DFT results

[r²SCAN+rVV10] cubic barium titanate [Pm-3m], non-spin-polarized: mass per unit volume = 6.13 g/cc, cohesive energy per atom = 6.62 eV atom⁻¹; vs experimental value: BaTiO3 (cubic, Pm-3m): density = 6.02 g/cm³
[r2SCAN meta-GGA] Pa15ZrN16 [Im-3m]: mass per unit volume = 13.15 g/cc, E_compound − E_competing phases = 8 meV per atom, cohesive energy per atom = 7.30 eV atom⁻¹, N(EF) = 0.54 per eV per atom
[r2SCAN meta-GGA] Zn2BaO3 [Cmc2_1]: mass per unit volume = 5.83 g/cc, E_compound − E_competing phases = 9 meV per atom
[r2SCAN meta-GGA] Rb3GaO3 [C2/m]: mass per unit volume = 4.42 g/cc, E_compound − E_competing phases = -30 meV per atom, cohesive energy per atom = 3.65 eV atom⁻¹